Compound	Symmetry	Case	Theory	Theoretical direct gap E_g,dir [eV]
rhombohedral KScSeTe (11-20)	R3m	thickness t = 8.2 Å	HLE17	1.668